DFT results

| Formula | Symmetry | Functional | Result |
|---|---|---|---|
| K3CeCl6 | R-3 | r2SCAN+U shifted to the HSE06 gap | long-wavelength index of refraction 1.49; optical dielectric constant 2.23; real refractive index (589 nm) 1.50; long-wavelength birefringence 0.005; Δn at 589 nm 0.006; V-number 62 |
| Pb2CdPuO6 | C2/m | r2SCAN shifted to the HSE06 gap | long-wavelength index of refraction 2.32; optical dielectric constant 5.38; real refractive index (589 nm) 2.45; long-wavelength birefringence 0.107; Δn at 589 nm 0.115; photon energy hν at the 1 per micron onset of direct absorption 2.52 eV |
| NaTlCdCl6 | P-31c | r2SCAN+rVV10 shifted to the HSE06 gap | long-wavelength index of refraction 1.86; optical dielectric constant 3.45; real refractive index (589 nm) 1.91; long-wavelength birefringence 0.019; Δn at 589 nm 0.018; V-number 21 |
| Ca4Cu3Zn2P5 | P63/mmc | r2SCAN shifted to the HSE06 gap | long-wavelength index of refraction 3.15; optical dielectric constant 9.93; real refractive index (589 nm) 3.78; long-wavelength birefringence 0.188; Δn at 589 nm 0.316; photon energy hν at the 1 per micron onset of direct absorption 2.28 eV |
| HgSn2Br6 | C2/m | r2SCAN+rVV10 shifted to the HSE06 gap | long-wavelength index of refraction 2.32; optical dielectric constant 5.37; real refractive index (589 nm) 2.46; long-wavelength birefringence 0.081; Δn at 589 nm 0.095; V-number 11 |
| Cs2PdSeS | Imm2 | r2SCAN+rVV10 shifted to the HSE06 gap | long-wavelength index of refraction 2.35; optical dielectric constant 5.54; real refractive index (589 nm) 2.58; long-wavelength birefringence 0.587; Δn at 589 nm 0.871; photon energy hν at the 1 per micron onset of direct absorption 2.72 eV |
| Na6O(PO4)Br | F-43m | r2SCAN shifted to the HSE06 gap | long-wavelength index of refraction 1.55; optical dielectric constant 2.41; real refractive index (589 nm) 1.58; V-number 35; photon energy hν at the 1 per micron onset of direct absorption 4.05 eV; computed absorption onset relative to the band gap 0.08 eV |
| La3Mg2TaO9 | P21/c | r2SCAN shifted to the HSE06 gap | long-wavelength index of refraction 2.03; optical dielectric constant 4.12; real refractive index (589 nm) 2.07; long-wavelength birefringence 0.018; Δn at 589 nm 0.019; V-number 40 |